First-principles data

| Formula | System | Functional | Remark | Result |
|---|---|---|---|---|
| AlCl2I* on Al-terminated D0₂₃ (tI16) ZrAl3(110) | - | optB88-vdW//rev-vdW-DF2 | the same calculation in rev-vdW-DF2 missed its lab check | E_ads (negative if bound) -2.32 eV; energy of formation from Al(s), HCl(g), HI(g) and H2(g) -5.48 eV |
| CoCp(CO)2 adsorbed on Ge(100)-(2×1), with one OH and one H on each dimer, and every OH on the same side of the row | molecularly adsorbed at 0.78 per nm² | HSE06-D3//r²SCAN+rVV10 | not checked against measurements; at best metastable, as a reacted form is lower in r2SCAN+rVV10 | adsorption energy E_ads (negative = exothermic) -0.62 eV |
| ZrCp(NMe2)3 adsorbed on fluorinated bixbyite In2O3(111), with 3.4 bridging F per nm² | molecularly adsorbed at 0.56 per nm² | ωB97M-V//r²SCAN+rVV10 | not checked against measurements; a bond of the surface opens | adsorption energy E_ads (negative = exothermic) -2.89 eV |
| SiMe3(NMe2) adsorbed on hydroxylated α-Al2O3(0001), with 5.1 terminal OH and 5.1 bridging OH per nm² | molecularly adsorbed at 0.73 per nm² | r²SCAN+rVV10 | not checked against measurements; a bond of the surface opens | adsorption energy E_ads (negative = exothermic) -0.88 eV |
| Rh(Me-amd)(CO)2 adsorbed on Rh(111) precovered with 6.4 CH3 per nm² | 1.57 nm² cell, Me-amd: N,N'-dimethylacetamidinate | rev-vdW-DF2 | this method missed its lab check on clean surfaces | E_ads (negative if bound) -2.50 eV |
| SiH2I2 adsorbed on Si-terminated tetragonal WSi2(112) precovered with 6.4 Br per nm² | 1.24 nm² cell | optB88-vdW//rev-vdW-DF2 | the same calculation in rev-vdW-DF2 missed its lab check on clean surfaces; the surface itself rearranges; the layer has a lower arrangement that the search missed | E_ads (negative if bound) -0.61 eV; adsorption energy penalty vs. the clean surface (positive = weaker binding) 0.09 eV |
| O2 adsorbate on a fluorinated wz-ZnO(0001) slab with 5.6 bridging F per nm² | molecularly adsorbed at 0.92 per nm² | ωB97M-V//r²SCAN+rVV10 | not checked against measurements; the slab has an unscreened polarization field | adsorption energy E_ads (negative = exothermic) -0.21 eV |
| surface-bound AlH2F on aluminum-terminated NiAl(100) | - | r²SCAN+rVV10//rev-vdW-DF2 | the same calculation in rev-vdW-DF2 missed its lab check | E_ads (negative if bound) -2.94 eV; formation energy w.r.t. Al(s) + HF(g) + H2(g) -3.26 eV |